Computed values

CsCuThTe3 (space group Cmcm) / r²SCAN+rVV10 / mean atomic volume 36 Å3/atom
IrBe4Al(2 1 1) surface (space group F-43m) / r2SCAN (remark: may be polar) / surface formation energy 2.6 J m-2